DFT results

Calculations on In5Ga3Te3Se5 (space group Cm) (-2% uniaxial strain along [010]) with LDA yield an atomic volume of 28.5 Å³ per atom.
Calculations on Al2GaScO6 (space group R3, No. 146) with PBEsol yield an atomic volume of 9.7 Å³ per atom.
With PET-MAD-S 1.6 (machine-learned potential), we obtain for InPt5P (space group P4/mmm, No. 123) (+1% biaxial strain in the (110) plane) an atomic volume of 16.0 Å³ per atom.
With MACE-MPA-0 (machine-learned potential), we obtain for NiPdRh4S8 (space group F-43m) an atomic volume of 17.1 Å³ per atom.